First-principles data

Within PBE, M'-YTaO4 [P2/c] (-2% uniaxial strain along [010]) (remark: doubtful: the k-points may have missed a band edge, or a crossing of bands) is found to have an average electron effective mass of 1.79 m_0. Within r²SCAN, a two-dimensional (2D) nanosheet of Hf2SnS3Se3 (both in-plane lattice constants changed by -3%) is found to have an average electron effective mass of 0.35 m_0. A sheet of MgBr2 was studied in TPSS, where its average electron effective mass equals 0.42 m_0. Within GFN1-xTB (tight binding), Ag5FBr4 [I4/mmm] is found to have an average electron effective mass of 0.87 m_0. SnF2Br2 [Cmmm, no. 65] ((010) biaxial strain, ε∥ = +2.4%, ε⊥ = 0) was studied in r2SCAN+D3(BJ), where its average electron effective mass equals 0.44 m_0. In3GaAl3P7 [R3m, no. 160] was studied in PBEsol, where its average electron effective mass equals 0.14 m_0. ordered Hf0.5Zr0.5O2 [Pc, no. 7] ((001) biaxial strain, ε∥ = +1.6%, ε⊥ = 0) was studied in PBEsol, where its average electron effective mass equals 2.15 m_0. Rb2ScAgCl6 [P4/mmm] (+2% uniaxial strain along [110]) was studied in PBE (remark: doubtful), where its average electron effective mass equals 3.37 m_0.